When the (10-10) surface plane of Pd3Au3Ag [#176] (12.9 Å thick) is calculated with DFT-r2SCAN, the workfunction is 5.0 eV.
We ran DFT-r2SCAN on a slab cut parallel to the (10-10) plane of Sr2Zn6Ga3 (about 13 Å thick, orientation given in the ordered crystal's axes, with indium in place of the outermost gallium) and found that its workfunction is 3.5 eV.
We ran DFT-HSE06 on the (110) surface plane of ordered RuGe0.25Si0.75 [#123] (10.4 Å thick) and found that its workfunction is 4.9 eV.
When the (110) surface plane of VMn5Ga4 [#123] (8.0 Å thick) is calculated with WC (remark: doubtful), the workfunction is 4.6 eV.